Formula; Symmetry; Method; Strain at the best match to Ge(001) that keeps its symmetry [%]; Smallest cell that fits Ge(001) within 2% [Å²]; Strain at the best simple match to Ge(001) that keeps its symmetry [%]; Strain at the best simple match to Ge(001) [%]
AlF3; P4/nmm; r2SCAN meta-GGA; 21.3; 209; 21.3; 21.1